Sn3Si4Ge7 in R3, no. 146, neutral vacant germanium site (site 2 of 3), 28-atom cell, from the pure elements by DFT (r2SCAN) (remark: doubtful: a label or description may not fit the structure that was computed) → ΔEf 3.12 eV
Sn4As3S in Cmmm, no. 65, neutral vacant arsenic site (site 1 of 2), 32-atom cell, from the pure elements by hybrid DFT (HSE06) (remark: doubtful: it includes the strain energy of another functional's geometry) → ΔEf 0.51 eV
RuRh2 in P-3m1, no. 164, neutral vacant ruthenium site, 27-atom cell, Ru-rich by MS2 (remark: doubtful: it includes the strain energy of another functional's geometry) → ΔEf 2.49 eV
Ba2PtZn3Ga4 in P-4m2, no. 115, neutral vacant gallium site (site 2 of 3), 30-atom cell, from the pure elements by hybrid DFT (HSE06) (remark: doubtful: it includes the strain energy of another functional's geometry) → ΔEf 0.88 eV
Mo3Co2PtAl2 in Pm, neutral Al vacancy (12-fold site), 32-atom cell, from the pure elements by MACE-MPA-0 (machine-learned potential) → ΔEf 2.80 eV
LiCa2RuO6 in P21/c, no. 14, neutral ruthenium antisite on the lithium site, 40-atom cell, from the pure elements by BLYP (remark: doubtful: it includes the strain energy of another functional's geometry) → ΔEf 0.05 eV
Mo7Ag in P4/mmm, no. 123, neutral molybdenum antisite on the silver site, 32-atom cell, Mo-rich by r²SCAN+rVV10 → ΔEf -0.07 eV
Cs4AsI in R-3m, no. 166, neutral vacant arsenic site, 24-atom cell, from the pure elements by SOGGA → ΔEf 1.60 eV
hcp Cd in P63/mmc, no. 194, neutral hydrogen at an interstitial site, 36-atom cell, from the pure elements by DFT-PBEsol (remark: doubtful: it relaxed to a cell whose proportions differ from the given one's by over 8%) → ΔEf 0.92 eV
SnGe5Te6 in Cm, no. 8, neutral tellurium self-interstitial, 36-atom cell, from the pure elements by DFT-PBEsol → ΔEf 2.15 eV
FeNi6Ga in P4/mmm, no. 123, neutral vacant nickel site (next to 4 Ga and 8 Ni), 32-atom cell, from the pure elements by DFT-PBEsol → ΔEf 1.27 eV
Pb2CdTe3 in Immm, no. 71, neutral tellurium antisite on the lead site, 30-atom cell, from the pure elements by hybrid DFT (HSE06) (remark: doubtful: it includes the strain energy of another functional's geometry) → ΔEf 2.16 eV